| Compound | Space group | Method | Result |
|---|---|---|---|
| Ce(BH4)3 | Fm-3c | DFT (r2SCAN) | EFG V_zz (B) -0.187 ×10²¹ V/m²; B-site field-gradient asymmetry parameter 0.00; absolute value of the nuclear quadrupole coupling constant of boron 0.183 MHz; highest B NQR frequency 0.092 MHz; EFG V_zz (H) 1.74 ×10²¹ V/m²; H-site field-gradient asymmetry parameter 0.17 |
| AgSb3S6 | P2_1/m | DFT (r2SCAN) | EFG V_zz (Ag) -5.93 ×10²¹ V/m²; Ag-site field-gradient asymmetry parameter 0.50 |
| Tl3Mg2US6 | C2/m | DFT (r2SCAN) | EFG V_zz (Mg) 0.171 ×10²¹ V/m²; Mg-site field-gradient asymmetry parameter 0.47; absolute value of the nuclear quadrupole coupling constant of magnesium 0.824 MHz; highest Mg NQR frequency 0.238 MHz |
| II-NaFeP2O7 | - | r²SCAN+U | EFG V_zz (Na) -1.03 ×10²¹ V/m²; Na-site field-gradient asymmetry parameter 0.33; absolute value of the nuclear quadrupole coupling constant of sodium 2.59 MHz; highest Na NQR frequency 1.32 MHz; EFG V_zz (Fe) -0.59 ×10²¹ V/m²; Fe-site field-gradient asymmetry parameter 0.42 |
| Ba2CuAsP | Cmc21 | r²SCAN+rVV10 | EFG V_zz (Cu) 6.29 ×10²¹ V/m²; Cu-site field-gradient asymmetry parameter 0.31; absolute value of the nuclear quadrupole coupling constant of copper 33.5 MHz; highest Cu NQR frequency 17.0 MHz; EFG V_zz (As) 12.4 ×10²¹ V/m²; As-site field-gradient asymmetry parameter 0.62 |
| SrNi2Ir | R3m | DFT (r2SCAN) | EFG V_zz (Sr) -10.6 ×10²¹ V/m²; Sr-site field-gradient asymmetry parameter 0.00; absolute value of the nuclear quadrupole coupling constant of strontium 78.1 MHz; highest Sr NQR frequency 13.0 MHz |
| Hf3FeAl3Ge2 | P-62m | DFT (r2SCAN) | EFG V_zz (Al) -2.63 ×10²¹ V/m²; Al-site field-gradient asymmetry parameter 0.01; absolute value of the nuclear quadrupole coupling constant of aluminum 9.31 MHz; highest Al NQR frequency 2.79 MHz; EFG V_zz (Ge) -4.52 ×10²¹ V/m²; Ge-site field-gradient asymmetry parameter 0.00 |
| W2Pd3Pt4 | C2/m | DFT (r2SCAN) | EFG V_zz (W) 6.64 ×10²¹ V/m²; W-site field-gradient asymmetry parameter 0.42 |
| Ca3MgPt8 | R3m | DFT (r2SCAN) | EFG V_zz (Mg) -0.09 ×10²¹ V/m²; Mg-site field-gradient asymmetry parameter 0.00; absolute value of the nuclear quadrupole coupling constant of magnesium 0.454 MHz; highest Mg NQR frequency 0.136 MHz |
| MgAg4Sb2 | R-3m | DFT (r2SCAN) | EFG V_zz (Mg) 0.18 ×10²¹ V/m²; Mg-site field-gradient asymmetry parameter 0.00; absolute value of the nuclear quadrupole coupling constant of magnesium 0.881 MHz; highest Mg NQR frequency 0.264 MHz; EFG V_zz (Sb) 6.22 ×10²¹ V/m²; Sb-site field-gradient asymmetry parameter 0.00 |
| TiV2Mn3 | P4/mmm | DFT (r2SCAN) | EFG V_zz (Ti) -0.31 ×10²¹ V/m²; Ti-site field-gradient asymmetry parameter 0.00; absolute value of the nuclear quadrupole coupling constant of titanium 1.84 MHz; highest Ti NQR frequency 0.395 MHz; EFG V_zz (V) -0.25 ×10²¹ V/m²; V-site field-gradient asymmetry parameter 0.00 |
| YMg3Pd2 | Immm | DFT (r2SCAN) | EFG V_zz (Y) 7.50 ×10²¹ V/m²; Y-site field-gradient asymmetry parameter 0.19 |
| Ca3Mg4Ag4 | Immm | DFT (r2SCAN) | EFG V_zz (Mg) -0.53 ×10²¹ V/m²; Mg-site field-gradient asymmetry parameter 0.01; absolute value of the nuclear quadrupole coupling constant of magnesium 2.55 MHz; highest Mg NQR frequency 0.764 MHz |
| C14H12F2O8Zn | C2/c | r²SCAN+rVV10 | EFG V_zz (Zn) 5.05 ×10²¹ V/m²; Zn-site field-gradient asymmetry parameter 0.87; absolute value of the nuclear quadrupole coupling constant of zinc 14.9 MHz; highest Zn NQR frequency 4.03 MHz; EFG V_zz (F) 27.5 ×10²¹ V/m²; F-site field-gradient asymmetry parameter 0.13 |
| YMg4Pd2 | P4_2/mnm | DFT (r2SCAN) | EFG V_zz (Y) 8.99 ×10²¹ V/m²; Y-site field-gradient asymmetry parameter 0.08; EFG V_zz (Mg) -1.23 ×10²¹ V/m²; Mg-site field-gradient asymmetry parameter 0.47; absolute value of the nuclear quadrupole coupling constant of magnesium 5.94 MHz; highest Mg NQR frequency 1.71 MHz |
| Nb6GaC4 | Cmcm | DFT (r2SCAN) | EFG V_zz (Ga) -1.44 ×10²¹ V/m²; Ga-site field-gradient asymmetry parameter 0.45; absolute value of the nuclear quadrupole coupling constant of gallium 5.96 MHz; highest Ga NQR frequency 3.08 MHz |
| HfGeO4 | I41/a | DFT (r2SCAN) | EFG V_zz (Hf) 2.93 ×10²¹ V/m²; Hf-site field-gradient asymmetry parameter 0.00; absolute value of the nuclear quadrupole coupling constant of hafnium 239 MHz; highest Hf NQR frequency 51.2 MHz; EFG V_zz (Ge) 8.31 ×10²¹ V/m²; Ge-site field-gradient asymmetry parameter 0.00 |
| Ti2MnSi2 | Immm | DFT (r2SCAN) | EFG V_zz (Ti) -2.95 ×10²¹ V/m²; Ti-site field-gradient asymmetry parameter 0.25; absolute value of the nuclear quadrupole coupling constant of titanium 17.6 MHz; highest Ti NQR frequency 3.75 MHz; EFG V_zz (Mn) 0.68 ×10²¹ V/m²; Mn-site field-gradient asymmetry parameter 0.74 |
| Sr3Rh2Zn | R-3c | DFT (r2SCAN) | EFG V_zz (Zn) -9.31 ×10²¹ V/m²; Zn-site field-gradient asymmetry parameter 0.00; absolute value of the nuclear quadrupole coupling constant of zinc 27.5 MHz; highest Zn NQR frequency 8.24 MHz |
| MnNiRh2 | P4/mmm | DFT (r2SCAN) | EFG V_zz (Mn) 1.19 ×10²¹ V/m²; Mn-site field-gradient asymmetry parameter 0.77; absolute value of the nuclear quadrupole coupling constant of manganese 9.51 MHz; highest Mn NQR frequency 2.61 MHz; EFG V_zz (Ni) -0.61 ×10²¹ V/m²; Ni-site field-gradient asymmetry parameter 0.14 |
| C2H4N4O | P2_1/c | r²SCAN+rVV10 | EFG V_zz (O) -13.2 ×10²¹ V/m²; O-site field-gradient asymmetry parameter 0.57; absolute value of the nuclear quadrupole coupling constant of oxygen 8.16 MHz; highest O NQR frequency 2.32 MHz |
| Sc3RhPt2Ga3 | P-62m | DFT (r2SCAN) | EFG V_zz (Ga) 4.65 ×10²¹ V/m²; Ga-site field-gradient asymmetry parameter 0.13; absolute value of the nuclear quadrupole coupling constant of gallium 19.2 MHz; highest Ga NQR frequency 9.63 MHz |
| Gd2ZrO5 | Cmcm | DFT (r2SCAN) | EFG V_zz (Gd) 12.2 ×10²¹ V/m²; Gd-site field-gradient asymmetry parameter 0.67; absolute value of the nuclear quadrupole coupling constant of gadolinium 375 MHz; highest Gd NQR frequency 201 MHz; EFG V_zz (Zr) 8.54 ×10²¹ V/m²; Zr-site field-gradient asymmetry parameter 0.99 |
| MoPt2Ge2Si | Pmc2_1 | DFT (r2SCAN) | EFG V_zz (Mo) -2.63 ×10²¹ V/m²; Mo-site field-gradient asymmetry parameter 0.73; absolute value of the nuclear quadrupole coupling constant of molybdenum 1.40 MHz; highest Mo NQR frequency 0.388 MHz; EFG V_zz (Si) -3.63 ×10²¹ V/m²; Si-site field-gradient asymmetry parameter 0.73 |
| MgInAlF6 | P312 | DFT (r2SCAN) | EFG V_zz (Mg) 0.77 ×10²¹ V/m²; Mg-site field-gradient asymmetry parameter 0.00; absolute value of the nuclear quadrupole coupling constant of magnesium 3.72 MHz; highest Mg NQR frequency 1.12 MHz; EFG V_zz (In) -3.16 ×10²¹ V/m²; In-site field-gradient asymmetry parameter 0.00 |
| BaRhIn | P2_13 | DFT (r2SCAN) | EFG V_zz (In) 18.6 ×10²¹ V/m²; In-site field-gradient asymmetry parameter 0.00; absolute value of the nuclear quadrupole coupling constant of indium 347 MHz; highest In NQR frequency 57.8 MHz |
| Sr2Rh3IrGa4 | P-4m2 | DFT (r2SCAN) | EFG V_zz (Sr) 1.07 ×10²¹ V/m²; Sr-site field-gradient asymmetry parameter 0.87; absolute value of the nuclear quadrupole coupling constant of strontium 7.86 MHz; highest Sr NQR frequency 1.23 MHz |
| Ba2Rh4Sn3Sb | P-4m2 | DFT (r2SCAN) | EFG V_zz (Ba) -0.53 ×10²¹ V/m²; Ba-site field-gradient asymmetry parameter 0.37; absolute value of the nuclear quadrupole coupling constant of barium 3.02 MHz; highest Ba NQR frequency 1.54 MHz; EFG V_zz (Sb) -15.5 ×10²¹ V/m²; Sb-site field-gradient asymmetry parameter 0.00 |
| CaI2·8H2O | P-1 | r²SCAN+rVV10 | EFG V_zz (Ca) -1.60 ×10²¹ V/m²; Ca-site field-gradient asymmetry parameter 0.84; absolute value of the nuclear quadrupole coupling constant of calcium 1.58 MHz; highest Ca NQR frequency 0.313 MHz |
| TaPd9Al2 | P4/mmm | DFT (r2SCAN) | EFG V_zz (Ta) -0.54 ×10²¹ V/m²; Ta-site field-gradient asymmetry parameter 0.00; absolute value of the nuclear quadrupole coupling constant of tantalum 41.0 MHz; highest Ta NQR frequency 8.80 MHz; EFG V_zz (Al) 0.09 ×10²¹ V/m²; Al-site field-gradient asymmetry parameter 0.00 |
| LuAg6O8Cl | Fm-3m | DFT (r2SCAN) | EFG V_zz (Ag) -4.45 ×10²¹ V/m²; Ag-site field-gradient asymmetry parameter 0.82; EFG V_zz (Lu) 0.00 ×10²¹ V/m²; EFG V_zz (Cl) 0.00 ×10²¹ V/m²; EFG V_zz (O) -11.0 ×10²¹ V/m²; O-site field-gradient asymmetry parameter 0.00 |
| KNa2PuCl6 | R3 | r²SCAN+U | EFG V_zz (K) 0.74 ×10²¹ V/m²; K-site field-gradient asymmetry parameter 0.14; absolute value of the nuclear quadrupole coupling constant of potassium 1.08 MHz; highest K NQR frequency 0.544 MHz |